Calculations on Ag2HfBr4Cl2 (C2/m, #12) with HSE06+D3 yield a ρ of 5.010 g cm⁻³, an average nearest-neighbor distance ⟨dNN⟩ of 2.601 Å, a unit-cell edge length a of 6.719 Å, a cell parameter along the b axis of 12.35 Å, a lattice parameter c of 6.313 Å and a β (conventional cell) of 96.69 °.